Computed values

## amorphous InGaZnO4 of low density (4.75 g/cm³), Ga atom (bonded to 4 O at 1.83 to 1.93 Å), defect-free, quenched sample 6
HSE06 on r2SCAN geometries results
remark: such values missed their lab check; a learned potential made the glass
⁷¹Ga quadrupolar coupling constant C_Q: 24.1 MHz

## amorphous phase of In-Ga-Zn-O with 1:3:2 cation stoichiometry, Ga atom (bonded to 5 O; 2.86 Å from the defect) at interstitial H (charge -1; as H on metal; nearest metals Zn at 1.6 Å, Ga at 2.2 Å, Zn at 2.7 Å, Ga at 2.9 Å and In at 3.0 Å)
r2SCAN results
remark: such values missed their lab check; a learned potential made the glass; usually not the lowest form at this charge
⁷¹Ga quadrupolar coupling constant C_Q: -11.9 MHz
η (EFG): 0.66